Simulation summary

compound, symmetry, system, theory, remark, result
MnFeSi2, No. 123, "Co_Fe center, 1/8 substitution", PET-OMat-S (machine-learned potential), -, ΔE_sub -0.28 eV
Ca3Ag2Al7, No. 166, "neutral Va_Ca center (16-fold site), 48 atoms/cell", hybrid DFT (HSE06), -, electronic density of states near the Fermi level (within about 0.4 eV) 0.337 states/eV per atom
Sn4PtS10, No. 164, "Sb_S center (site 3 of 5), 1/30 substitution", DFT (LDA), "doubtful: the moment doesn't fit the electron count, so bands are partly filled on this k-mesh", total magnetic moment per cell 0.750 μB; largest on-site spin moment 0.119 μB
NaBTiO4, No. 82, "zinc incorporated on the boron sublattice, 1 in 5", DFT (r2SCAN), -, ΔE_sub 5.20 eV
Ti2TaNbN4, No. 139, -, MACE-MPA-0 (machine-learned potential), without LO-TO splitting, highest optical phonon frequency at Γ 579 cm-1
β-potassium silyl, -, "neutral Va_Si center, 40 atoms/cell", GW (G0W0@r2SCAN), -, calculated largest gap near EF 3.406 eV; calculated E_gap (HOMO-LUMO) 3.406 eV
LaSc3N2O3, No. 8, -, DFT (r2SCAN), doubtful, hole eff. mass (directional harmonic avg.) 1.847 m0
β-thorium disilicide, -, -, hybrid DFT (HSE06), -, electronic density of states near the Fermi level (within about 0.2 eV) 0.376 states/eV per atom; mean magnitude of the group velocity on the Fermi surface 7.801 10⁵ m/s